Calculated properties

formula  symmetry  case  method  result
rhombohedral Al1 Ga1 P1 Sb1  No. 160  -  PET-OMAD-S+D3(BJ) (machine-learned potential)  enthalpy of formation -0.21 eV per atom
monoclinic Ge1 S1 Se1  No. 11  -  optB88-vdW  electronic DOS in a window of about ±0.2 eV centered on the Fermi energy 0.140 states/eV per atom
hexagonal As2 Lu1 P1 Zn3  No. 187  +1% uniaxial deformation along [0001], cell otherwise fixed  PET-OMAD-S (machine-learned potential)  E(ε) − E(0) 1.253 meV per atom; σ$_{uniaxial}$ (tensile > 0) 1.596 GPa
tetragonal Cu2 Ni1 Ru1  No. 123  -  PET-OMat-S (machine-learned potential)  enthalpy of formation 0.29 eV per atom
orthorhombic Cd3 Pb3 S1 Te5  No. 47  -  SevenNet-0 (machine-learned potential)  enthalpy of formation -0.34 eV per atom
monoclinic Hf1 O8 Ti2 Zr1  No. 6  under biaxial strain of +1.6% in the (001) plane  PBE  average volume per atom 19.3 Å3/atom
Br1 In2 Sb1  -  ultrathin sheet  RPBE  ionization potential 4.47 eV
monoclinic O8 Ti1 V3  No. 10  -  r2SCAN  smallest first-neighbour distance of oxygen 1.882 angstrom; longest O–neighbour distance in the first coordination sphere 2.004 angstrom
orthorhombic Co3 Fe4 Mn1  No. 35  under biaxial strain of -0.75% in the (001) plane  PBE  unit-cell parameter a 2.789 angstrom; lattice parameter b 4.005 angstrom; lattice parameter c 16.17 angstrom; crystal density 8.368 g/cm³; mean NN distance 2.440 angstrom; smallest first-neighbour distance of iron 2.440 angstrom
tetragonal F2 Hf1 N2 Sn1  No. 115  -  PBE  conduction-band effective mass 0.34 mₑ
cubic niobium phosphide (NbP)  No. 216  -  PET-OMat-S (machine-learned potential)  average volume per atom 21.8 Å3/atom
MoAg  Cmmm  -1.2% biaxial strain in the (010) plane  PBEsol  longest Ag–neighbour distance in the first coordination sphere 2.938 angstrom; ε$_⊥$ (normal to the (010) plane) 1.786 %